Computed values

Crystal  System  Theory  Remark  Result
AlMe2Cl adsorbate on pristine In0.5Ga0.5As(110)  coverage 0.69 per nm², intact  rev-vdW-DF2//r²SCAN+rVV10  the same calculation in r2SCAN+rVV10 missed its lab check; the alloy is an ordered stand-in; counts from the monomer, though the vapour can be largely dimers  binding energy to the surface (negative if bound) -1.41 eV
SiHMe3 adsorbed on bare bixbyite In2O3(111)  coverage 0.56 per nm², intact  HSE06-D3//r²SCAN+rVV10  not checked against measurements; at best metastable, as a reacted form is lower in r2SCAN+rVV10  binding energy to the surface (negative if bound) -0.93 eV
SiMe3(OH) adsorbed on hydroxylated monoclinic HfO2(-111), with 2.3 terminal OH and 2.3 bridging OH per nm²  coverage 0.76 per nm², intact  HSE06-D3//r²SCAN+rVV10  not checked against measurements  binding energy to the surface (negative if bound) -1.66 eV
SiMe4 adsorbed on fluorinated α-Al2O3(0001), with 15.3 bridging F per nm²  coverage 0.73 per nm², intact  r²SCAN+rVV10  not checked against measurements  binding energy to the surface (negative if bound) -0.28 eV
MeNH2 adsorbed on Si(100)-(2×1), with one H on each dimer atom  coverage 0.85 per nm², intact  RPBE-D3//r²SCAN+rVV10  not checked against measurements  binding energy to the surface (negative if bound) -0.26 eV
MeOH adsorbed on hydroxylated rutile SnO2(110), with 4.7 terminal OH and 4.7 bridging OH per nm²  coverage 0.78 per nm², intact  HSE06-D3//r²SCAN+rVV10  not checked against measurements; depends on the slab's thickness  binding energy to the surface (negative if bound) -0.68 eV
atomic F adsorbed on diamond(111), with one H on each top C atom  coverage 1.14 per nm²  r²SCAN+rVV10  not checked against measurements; the gap nearly closes, so it's sensitive to the cell and method; at best metastable, as a reacted form is lower in r2SCAN+rVV10  binding energy to the surface (negative if bound) -1.55 eV; ΔE_ads relative to ½ F2(g) -0.68 eV
HBr on fully dehydroxylated α-quartz SiO2(0001), closed by siloxane bridges  coverage 0.70 per nm², intact  RPBE-D3//r²SCAN+rVV10  not checked against measurements  binding energy to the surface (negative if bound) -0.24 eV
SiI4 adsorbed on Ru/Si-terminated CsCl-type RuSi(110)  -  rev-vdW-DF2  this method missed its lab check; a pose with a barely broken bond is lower; some starts fell apart, so it may be short-lived  ΔE_ads (negative for stable adsorption) -1.34 eV; formation energy referenced to gas-phase HI, SiH4 and H2 -4.01 eV
HNMe2 adsorbed on amorphous InGaZnO4 with 6.9 OH per nm²  coverage 0.86 per nm², intact  RPBE-D3//r²SCAN+rVV10  not checked against measurements; one small patch, and a learned potential made the glass; the surface is metastable, as it has a lower form  binding energy to the surface (negative if bound) -0.99 eV
H2O(ads) on clean Cu(100)  coverage 0.99 per nm², intact  rev-vdW-DF2  the same calculation in r2SCAN+rVV10 missed its lab check  binding energy to the surface (negative if bound) -0.36 eV
WCl5 adsorbed on β-Si3N4(0001) with 6.0 NH2 and 6.0 NH per nm²  coverage 0.67 per nm², intact  rev-vdW-DF2//r²SCAN+rVV10  not checked against measurements  binding energy to the surface (negative if bound) -1.39 eV
O3 adsorbed on Ru(0001) precovered with 1.9 (EtCp) per nm²  1.59 nm² cell  RPBE//rev-vdW-DF2  the same calculation in rev-vdW-DF2 missed its lab check on clean surfaces; includes a transfer of charge that depends on the cell, and is probably overstated; an adsorbed state may be short-lived; only a state on top of the layer, and a chemisorbed one may have been missed; it may split as it lands  ΔE_ads (negative for stable adsorption) -0.62 eV
HCl adsorbed on C49 TiSi2(021) with Si termination (a < c < b setting)  -  rev-vdW-DF2  this method missed its lab check  ΔE_ads (negative for stable adsorption) -0.25 eV
AlH2(Me-amd) adsorbed on Ir(111)  Me-amd: N,N'-dimethylacetamidinate  rev-vdW-DF2  this method missed its lab check; a bond is so stretched that an adsorbate may be little more than its pieces  ΔE_ads (negative for stable adsorption) -4.16 eV; formation energy relative to Al(s), CH4(g), NH3(g) and H2(g) -0.06 eV
C2H4(ads) on TaSi2(10-12) with Si termination  -  RPBE//rev-vdW-DF2  the same calculation in rev-vdW-DF2 missed its lab check  ΔE_ads (negative for stable adsorption) -0.36 eV; formation energy ΔEf with respect to gaseous CH4 and H2 2.06 eV
CO/Mo(111)  -  r²SCAN+rVV10//rev-vdW-DF2  the same calculation in rev-vdW-DF2 missed its lab check  ΔE_ads (negative for stable adsorption) -2.18 eV; formation energy referenced to gas-phase CH4, H2O and H2 0.89 eV
C2H4 on Al-terminated θ-CuAl2(001)  -  RPBE//rev-vdW-DF2  the same calculation in rev-vdW-DF2 missed its lab check  ΔE_ads (negative for stable adsorption) -0.69 eV; formation energy ΔEf with respect to gaseous CH4 and H2 1.74 eV
EtSH adsorbed on a free monolayer of h-BN  coverage 0.74 per nm², intact  HSE06-D3//r²SCAN+rVV10  not checked against measurements  binding energy to the surface (negative if bound) -0.34 eV
NH3 adsorbate on 4H-SiC(000-1) with a complete C–H termination layer  coverage 1.02 per nm², intact  r²SCAN+rVV10  not checked against measurements  binding energy to the surface (negative if bound) -0.14 eV
tricarbonyl(1,3-cyclohexadiene)ruthenium adsorbed on bare W(110)  coverage 0.88 per nm², intact  vdW-DF2  the same calculation in r2SCAN+rVV10 missed its lab check; at best metastable, as a reacted form is lower in r2SCAN+rVV10  binding energy to the surface (negative if bound) -2.42 eV
NEt3 adsorbed on bare Cu2O(111)  coverage 0.81 per nm², intact  HSE06-D3//r²SCAN+rVV10  -  binding energy to the surface (negative if bound) -1.87 eV
MoOI4 on a tetragonal MoSi2(110) surface terminated by both Mo and Si atoms  -  rev-vdW-DF2  this method missed its lab check  ΔE_ads (negative for stable adsorption) -6.52 eV; formation energy relative to Mo(s), HI(g), H2O(g) and H2(g) -7.49 eV
TiCl4 adsorbate on Ge(111) with a complete Ge–Cl termination layer  coverage 0.80 per nm², intact  r²SCAN+rVV10  not checked against measurements  binding energy to the surface (negative if bound) -0.32 eV